Calculated properties

calcium zirconium oxide CaZrO3 (P3m1, #156), ε_biax = +2% in the (0001) plane, all other strains zero by rigid-ion Morse (force field) -> wavenumber of the lowest-lying optical phonon at the Brillouin zone centre (negative if imaginary) 165.3 cm^-1